A Ga atom (bonded to 5 O; 3.71 Å from the defect) at an O vacancy (charge 0; the missing O was bonded to 2 In, 1 Ga and 1 Zn; nearest metals In at 1.8 Å, In at 1.9 Å, Ga at 2.2 Å, Zn at 2.5 Å and Ga at 3.6 Å) in amorphous oxide with a metal composition of In:Ga:Zn = 1:3:2 was studied in HSE06 on r2SCAN geometries (remark: such values missed their lab check; a learned potential made the glass), where its quadrupole coupling C_Q of ⁷¹Ga equals 16.9 MHz. A Ga atom (bonded to 4 O; 3.99 Å from the defect) at an O vacancy holding one H (charge +1; as H on metal; the missing O was bonded to 1 In and 2 Ga; nearest metals Ga at 1.8 Å, In at 2.2 Å, Ga at 2.3 Å, Ga at 3.4 Å and Ga at 3.7 Å) in amorphous ternary oxide containing indium and gallium in a mole ratio of 1 to 5 was studied in HSE06 on r2SCAN geometries (remark: such values missed their lab check; a learned potential made the glass), where its quadrupole coupling C_Q of ⁷¹Ga equals 22.8 MHz. A Ga atom (bonded to 5 O; 3.67 Å from the defect) at an O vacancy holding one H (charge +1; as H on metal; the missing O was bonded to 3 In and 1 Ga; nearest metals In at 2.1 Å, Ga at 2.1 Å, In at 2.4 Å, In at 2.6 Å and In at 3.3 Å) in amorphous In-Ga oxide (In:Ga = 2:1) was studied in LAK on r2SCAN geometries (remark: such values missed their lab check; a learned potential made the glass), where its quadrupole coupling C_Q of ⁷¹Ga equals -13.8 MHz. Within DFT (r2SCAN), a Ga atom (bonded to 5 O; 3.83 Å from the defect) at an O vacancy (charge +2; the missing O was bonded to 1 In and 3 Zn; nearest metals Zn at 2.0 Å, Zn at 2.1 Å, In at 2.3 Å, Zn at 2.6 Å and In at 3.2 Å) in amorphous-phase InGaZnO4 (remark: such values missed their lab check; a learned potential made the glass) is found to have a quadrupole coupling C_Q of ⁷¹Ga of -20.1 MHz and a field-gradient asymmetry η of 0.50. Within LAK on r2SCAN geometries, a Ga atom (bonded to 5 O at 1.85 to 2.00 Å) in amorphous In-Ga oxide (In:Ga = 1:1) (defect-free, quenched sample 4) (remark: such values missed their lab check; a learned potential made the glass) is found to have a quadrupole coupling C_Q of ⁷¹Ga of -13.7 MHz. Within HSE06 on r2SCAN geometries, a Ga atom (with a share of the trapped electrons; neighbours O at 1.87, 1.89 and 2.08 Å; nearest metal Ga at 2.52 Å; 1.71 Å from the defect) at an O vacancy (charge 0; the missing O was bonded to 3 Ga; nearest metals Ga at 1.6 Å, Ga at 1.7 Å, Ga at 2.4 Å, Ga at 2.8 Å and Ga at 3.2 Å) in amorphous oxide with a metal composition of In:Ga:Zn = 1:4:1 (remark: such values missed their lab check; a learned potential made the glass) is found to have a quadrupole coupling C_Q of ⁷¹Ga of 33.2 MHz and a field-gradient asymmetry η of 0.74. A Ga atom (bonded to 4 O at 1.83 to 1.88 Å) in amorphous ternary oxide containing indium and gallium in a mole ratio of 1 to 2 (no defects, quench #2) was studied in HSE06 on r2SCAN geometries (remark: such values missed their lab check; a learned potential made the glass), where its quadrupole coupling C_Q of ⁷¹Ga equals 12.8 MHz. Within HSE06 on r2SCAN geometries, a Ga atom (bonded to 5 O at 1.83 to 2.19 Å) in amorphous Ga2O3 (defect-free, quenched sample 3) (remark: such values missed their lab check; a learned potential made the glass) is found to have a quadrupole coupling C_Q of ⁷¹Ga of 17.9 MHz.